| formula | space group | system | theory | remark | result |
|---|---|---|---|---|---|
| RuAl | Pm-3m | interstitial boron diffusion, at the top of the highest barrier on the 3D diffusion pathway, 4 Ru and 1 Al neighboring B | r²SCAN | - | partial charge on boron from Bader analysis -0.47 e; Bader atomic volume of boron 8.5 Å^3 |
| V_O defect in amorphous In-Zn oxide, In/Zn = 5/1 | - | simulation cell of 174 atoms, sample ID 3 | DD-PBE0 + transition-state theory with r2SCAN prefactors | a learned potential made the glass; not checked against measurements; corrected for the glass's own relaxation | activation energy for defect diffusion (charge +2, 100–400 °C) 1.38 eV; log D_0 (base 10, D_0 in cm²/s) from the Arrhenius relation D = D_0 exp(-E_a/kT), q = +2, 100 to 400 °C -0.4 |
| Ag 3-mer on clean Si(100) reconstructed p(2×2) with buckled dimers | - | not reacted with the substrate | PBEsol | the same calculation in r2SCAN+rVV10 missed its lab check; may include a change of the surface itself; the heaped form may be barely stable, or a saddle | energy of the heaped or upright form less the flat-lying form 1.27 eV |
| gas-phase dissociative ionization e⁻ + TeCl(NMe2) → Te(NMe2) + Cl⁺ + 2 e⁻ | - | - | PBE0-D3(BJ)//ωB97X-D3(BJ) | not checked against measurements | E_th (thermochemical, 0 K) 15.71 eV |